Simulation summary

1. tetragonal Hf₂Co₂Ir₂ZnAl (P4̄m2, no. 115): DFT-r2SCAN D(EF) with spin-orbit interaction 0.27 per eV per atom, E_coh (SOC) 5.60 eV per atom
2. Ca3Au4Zn2Sn2 (P-3m1): DFT-r2SCAN D(EF) with spin-orbit interaction 0.47 per eV per atom
3. hexagonal Zr₂SnN (P6₃/mmc, no. 194): DFT-r2SCAN D(EF) with spin-orbit interaction 0.42 per eV per atom
4. BaPdAuGa2 (P4/nmm): DFT-r2SCAN D(EF) with spin-orbit interaction 0.57 per eV per atom
5. RhSnSb (P21/c): DFT-r2SCAN D(EF) with spin-orbit interaction 0.47 per eV per atom
6. monoclinic Y₆Sn₂BiTe₃ (C2/m, no. 12): r²SCAN+rVV10 D(EF) with spin-orbit interaction 0.21 per eV per atom
7. orthorhombic BaAuP (Cmcm, no. 63): r²SCAN+rVV10 D(EF) with spin-orbit interaction 0.012 per eV per atom
8. Hf2ZnB2 (Cmmm): DFT-r2SCAN D(EF) with spin-orbit interaction 0.19 per eV per atom, E_coh (SOC) 5.93 eV per atom
9. hexagonal Cu₆AgSn (P6̄m2, no. 187): DFT-r2SCAN D(EF) with spin-orbit interaction 0.28 per eV per atom
10. tetragonal La₄W₃N₁₀ (I4/mmm, no. 139): DFT-r2SCAN D(EF) with spin-orbit interaction 0.18 per eV per atom, E_coh (SOC) 6.29 eV per atom
11. Ba5LaPt4 (C2/m): DFT-r2SCAN D(EF) with spin-orbit interaction 0.52 per eV per atom
12. K2ZrIrO6 (Fm-3m): DFT-r2SCAN D(EF) with spin-orbit interaction 0.10 per eV per atom, E_coh (SOC) 5.14 eV per atom